Computed values

polar o-phase (Pca21) Hf0.5Zr0.5O2 (001) film with 6 layers of metal ions and vacuum on both sides, polar axis c, Hf and Zr in alternate planes, with 2 × (OH⁻ added on the positive face and H⁺ added on the negative face) per 26 Å² cell, faces named by its polarization as cut by LDA on r2SCAN+rVV10 geometries (remark: not checked against measurements; the film left that phase as it relaxed, and what it became depends on the search) => surface excess energy per unit area relative to the parent crystal and gaseous H2O at 0 K, averaged over both sides 0.212 J/m2, E − E_ref (ref.: bulk monoclinic P21/c with isolated H2O at 0 K) 102.1 meV per cation
polar o-phase (Pca21) ZrO2 (001) film with 6 layers of metal ions and vacuum on both sides, polar c axis, 2 NH3 adsorbed on each surface per 27 Å² cell, surfaces labeled by the as-cut polarization by HSE06 on r2SCAN+rVV10 geometries (remark: not checked against measurements; the film left that phase as it relaxed, and what it became depends on the search) => surface excess energy per unit area relative to the parent crystal and gaseous NH3 at 0 K, averaged over both sides 0.614 J/m2, E − E_ref (ref.: bulk monoclinic P21/c with isolated NH3 at 0 K) 233.2 meV per cation
polar o-phase (Pca21) HfO2 (011) film with 8 layers of metal ions and vacuum on both sides, 37 Å² surface cell with 1 × (3 O removed, 2 N substituted in) on each side, polar along [001] by PBEsol on r2SCAN+rVV10 geometries (remark: not checked against measurements; includes the effect of the field from its faces' net charge) => surface excess energy per unit area, averaged over the top and bottom surfaces and referenced to the crystal and free NH3 and H2O at 0 K 3.424 J/m2, energy above the monoclinic bulk (space group P21/c), with NH3 and H2O referenced to the free molecules at 0 K 1052.1 meV per cation